{"formula": "rhombohedral Tl3U3ZrS8", "sg": "R-3m, No. 166", "xc": "r2SCAN+rVV10", "DOS at the Fermi level [per eV per atom]": 0.18}
{"formula": "Pd2Zn3Al2", "sg": "C2/m", "xc": "r²SCAN", "DOS at the Fermi level [per eV per atom]": 0.18}
{"formula": "orthorhombic La3RhZn", "sg": "Fmmm, No. 69", "xc": "r²SCAN", "DOS at the Fermi level [per eV per atom]": 0.78}
{"formula": "tetragonal YRh4ZnGa2", "sg": "P4/mmm, No. 123", "xc": "r²SCAN", "DOS at the Fermi level [per eV per atom]": 0.19}